Slip by 1/6[-1-12] on the (111) plane in lead selenide (PbSe) (space group Fm-3m) was studied in r²SCAN, where its Burgers vector magnitude of the slip equals 2.522 Å.

Within r²SCAN, slip by 1/2[1-11] on the (110) plane in tungsten silicide (WSi2) (space group I4/mmm) (interplanar spacing at the slip plane 2.34 Å, 3% tensile strain normal to the slip plane, work against the constant normal stress included) is found to have a Burgers vector magnitude of the slip of 4.514 Å.